ωB97X-D3(BJ) predicts that gaseous Ti(NCO)(NMe2)3⁺ (doublet, cation of: tris(dimethylamido)(isocyanato)titanium) has a minimum Hirshfeld fragment spin population ρs among the NMe₂ ligands of 0.02 and a highest sum of Hirshfeld atomic spin populations over one dimethylamido ligand of 0.91.